First-principles data

Crystal; System; Functional; Remark; Segregation energy from a substitutional site in bulk Mo (negative if bound) (most stable site) [eV]
Sb at the Σ9 (221)[1-10] symmetric tilt grain boundary in bcc Mo; one solute atom per 0.89 nm²; RPBE; the same calculation in r2SCAN missed its lab check; -1.13